First-principles data

Q: What does ωB97X-D3(BJ) give for gaseous WOCl3⁻ (triplet, anion of: trichlorooxotungsten)?
A: The vibrational zero-point energy is 0.166 eV, the lowest vibrational frequency in the harmonic approximation is 46 cm^-1 and the largest harmonic wavenumber is 1009 cm^-1.

Task: estimate the ωB97X-D3(BJ) result for gaseous SiHEt (name: ethylhydridosilicon).
Answer: vibrational zero-point energy 1.972 eV

Q: What does ωB97X-D3(BJ) give for gaseous Hf(SiMe3)(OMe)3⁺ (doublet, cation of: trimethoxo(trimethylsilyl)hafnium)?
A: The vibrational zero-point energy is 6.439 eV.

Task: estimate the ωB97X-D3(BJ) result for gaseous PCl2(NCO) (name: dichloro(isocyanato)phosphine).
Answer: vibrational zero-point energy 0.480 eV, lowest vibrational frequency in the harmonic approximation 11 cm^-1 and largest harmonic wavenumber 2369 cm^-1